Simulation summary

Formula & Symmetry & Method & Remark & Result \\
\hline
Na2CaCl4 & #12 & HSE06 hybrid DFT & - & calculated energy gap 6.43 eV \\
B1 BaTe & - & GW (G0W0 from PBE) & - & calculated energy gap 2.48 eV \\
CaMgAgGa & #216 & PET-OMAD-S (machine-learned potential) & without LO-TO splitting & maximum zone-center phonon frequency (no LO-TO splitting) 218 cm^-1 \\
CaSe3 & #63 & r2SCAN+rVV10 & - & calculated energy gap 0.00 eV \\